DFT results

Formula & Symmetry & Case & Method & Remark & Highest-frequency Γ mode without LO–TO splitting [cm⁻¹] \\
\hline
ordered AgBr$_{0.75}$Cl$_{0.25}$ & Pm$\bar{3}$m, cubic & - & GGA-PBEsol & without LO-TO splitting & 146 \\
rock-salt TiN & Fm-3m & +3.6% biaxial strain in the (001) plane & MEAM (force field) & without LO-TO splitting & 551 \\
Cd3SSeTe & P3m1 & +3% biaxial strain in the (0001) plane & Stillinger-Weber (force field) & without LO-TO splitting & 335 \\
In2PAs & P-4m2 & - & PBE+D3 & without LO-TO splitting & 290 \\